DFT results

Calculations on ordered Mg0.5Hg0.5S in P-4m2, no. 115 with PBEsol yield a crystal density of 5.018 g/cc, an avg. NN distance r_NN of 2.472 Å, an a-axis length of 4.113 Å, a c of 5.654 Å and an average distance from the Mg site to its 4 nearest neighbors of 2.447 Å. With PBEsol, we obtain for ordered Zr0.5Hf0.5C in P-6m2, no. 187 a crystal density of 9.799 g/cc, an avg. NN distance r_NN of 2.311 Å, an a-axis length of 3.328 Å, a c of 5.189 Å and an average distance from the Hf site to its 6 nearest neighbors of 2.304 Å. With PBEsol, we obtain for Na8S3O in Pm-3m a crystal density of 1.982 g/cc, an avg. NN distance r_NN of 2.626 Å, an a-axis length of 6.284 Å, an average distance d_avg from O to the 8 nearest atoms of 2.577 Å and an average distance d_avg from S to the 8 nearest atoms of 2.772 Å. With PBEsol, we obtain for ordered Cd0.5Zn0.5Se in P3m1, no. 156 a crystal density of 5.511 g/cc, an avg. NN distance r_NN of 2.495 Å, an a-axis length of 4.131 Å, a c of 6.843 Å and an average distance from the Se site to its 4 nearest neighbors of 2.545 Å. With PBEsol, we obtain for Sn3Si5 in P-43m a crystal density of 4.119 g/cc, an avg. NN distance r_NN of 2.468 Å, an a-axis length of 5.850 Å, an average distance d_avg from Sn to the 4 nearest atoms of 2.580 Å and an average distance d_avg from Si to the 4 nearest atoms of 2.508 Å. With PBEsol, we obtain for OsRu3Si4 in Im-3m, no. 229 a crystal density of 10.12 g/cc, an avg. NN distance r_NN of 2.527 Å, an a-axis length of 5.837 Å, an average distance d_avg from Os to the 8 nearest atoms of 2.527 Å and an average distance d_avg from Ru to the 8 nearest atoms of 2.527 Å. Calculations on ScYGaN3 in P3m1 with PBEsol yield a crystal density of 5.870 g/cc, an avg. NN distance r_NN of 2.237 Å, an a-axis length of 3.231 Å, a c of 7.686 Å and an average distance from the Y site to its 6 nearest neighbors of 2.345 Å. With r2SCAN, we obtain for InAg2Ge in P4/mmm, no. 123 a crystal density of 8.732 g/cc, an avg. NN distance r_NN of 2.970 Å, an a-axis length of 4.200 Å, a c of 4.347 Å and an average distance from the Ge site to its 12 nearest neighbors of 3.005 Å. With PBEsol, we obtain for CuGa in P3m1, no. 156 a crystal density of 7.995 g/cc, an avg. NN distance r_NN of 2.530 Å, an a-axis length of 2.775 Å, a c of 8.302 Å and an average distance from the Ga site to its 12 nearest neighbors of 2.747 Å. With PBEsol, we obtain for PtZrGe in F-43m, no. 216 (under uniaxial strain of -1% in the [110] direction) a crystal density of 10.37 g/cc, an avg. NN distance r_NN of 2.646 Å, a minimum distance from Ge to its nearest neighbors of 2.644 Å, a longest Ge bond length in the first coordination shell of 2.661 Å and an average strain perpendicular to the loading direction of 0.321 %. With PBEsol, we obtain for NaAu2 in P6/mmm a crystal density of 12.40 g/cc, an avg. NN distance r_NN of 2.767 Å, an a-axis length of 4.827 Å, a c of 2.767 Å and an average distance from the Na site to its 12 nearest neighbors of 3.054 Å. With PBEsol, we obtain for Li4HCl3 in Pm-3m, no. 221 a crystal density of 1.880 g/cc, an avg. NN distance r_NN of 2.462 Å, an a-axis length of 4.924 Å, an average distance d_avg from Cl to the 6 nearest atoms of 2.462 Å and an average distance d_avg from H to the 6 nearest atoms of 2.462 Å. In experiments on unstrained LiF (Fm-3m), the density is 2.64 g/cm³ (single crystal, 295.4 K). With PBEsol, we obtain for LiF (under uniaxial strain of +1.5% in the [001] direction) a crystal density of 2.660 g/cc, an avg. NN distance r_NN of 1.995 Å, a minimum distance from Li to its nearest neighbors of 1.995 Å, a longest Li bond length in the first coordination shell of 2.033 Å and an average strain perpendicular to the loading direction of -0.382 %. With r2SCAN, we obtain for NbC2 in P6/mmm a crystal density of 7.132 g/cc, an avg. NN distance r_NN of 2.030 Å, an a-axis length of 3.193 Å, a c of 3.083 Å and an average distance from the C site to its 3 nearest neighbors of 1.843 Å. With r2SCAN, we obtain for L12 PtPd3 in Pm-3m, no. 221 a crystal density of 14.20 g/cc, an avg. NN distance r_NN of 2.770 Å, an a-axis length of 3.918 Å, an average distance d_avg from Pd to the 12 nearest atoms of 2.770 Å and an average distance d_avg from Pt to the 12 nearest atoms of 2.770 Å. Experiment gives unstrained Pd (Fm-3m) a density of 12.02 g/cm³ (at STP). Calculations on Pd ((001) plane strained biaxially by +2.25%) with PBEsol yield a crystal density of 12.05 g/cc, an avg. NN distance r_NN of 2.723 Å, a minimum distance from Pd to its nearest neighbors of 2.723 Å, a longest Pd bond length in the first coordination shell of 2.802 Å and an out-of-plane strain normal to (001) of -3.558 %.